Computed values

tetragonal TaCu<sub>3</sub> (P4/mmm, No. 123), neutral copper vacancy (13-fold site), 32-atom cell, Cu-rich
functional: r2SCAN+D3(BJ)-ATM+SOC
ΔE<sub>f</sub>: 1.50 eV

V4Cr2Mn3 (P-3m1), (10-10) surface, 13.9 Å film
functional: WC
density of states within about 0.2 eV of the Fermi energy: 0.783 states/eV per atom

Sc4IrNi2Zn (R-3m), neutral Zn vacancy, 32-atom cell
functional: rMS-RPBEl
density of states within about 0.4 eV of the Fermi energy: 0.613 states/eV per atom

ScInS3, Zr substituting for Sc in a sheet, 1 in 4
functional: LDA
remark: doubtful
E<sub>vac</sub> − E<sub>F</sub>: 5.09 eV

D019 MoCo3 (P63/mmc)
functional: PBEsol+DMFT
long-time d-shell moment in the paramagnet (maximum over sites): 0.250 μ_B
maximum equal-time d-shell moment: 1.772 μ_B

Ti2FeIr (Fm-3m)
functional: PBEsol+DMFT
long-time d-shell moment in the paramagnet (maximum over sites): 0.967 μ_B
maximum equal-time d-shell moment: 1.914 μ_B

orthorhombic Nb<sub>3</sub>AsP<sub>2</sub> (Fdd2, No. 43), (010) surface, 14.3 Å film
functional: HSE06
valence band maximum below the vacuum level: 3.93 eV

monoclinic TaWMo<sub>2</sub>N<sub>4</sub> (C2, No. 5), neutral nitrogen vacancy (next to 3 Mo, 1 Ta and 2 W), 24-atom cell, from the pure elements
functional: PBEsol
ΔE<sub>f</sub>: 1.11 eV

CoGaGe (P4/nmm), (100) surface, 3.9 Å film
functional: PBEsol
E<sub>vac</sub> − E<sub>F</sub>: 4.69 eV

TlSe-type InGaTe<sub>2</sub>, cobalt atom occupying an indium lattice site, 1 in 8
functional: PBEsol
remark: doubtful: the run may have ended in a false, metastable or unconverged electronic or spin state
total magnetic moment per cell: 2.006 μ_B
maximum site-projected spin moment: 2.061 μ_B

tetragonal MoSn<sub>2</sub>O<sub>6</sub> (P4<sub>2</sub>/mnm, No. 136), (001) surface, 19.4 Å film
functional: LDA
remark: doubtful: it includes the strain energy of another functional's geometry
E<sub>surf</sub>: 0.26 J/m2

monoclinic Sc<sub>2</sub>CoSiGe (C2/m, No. 12)
functional: r2SCAN+rVV10
V/N: 16.2 Å³ per atom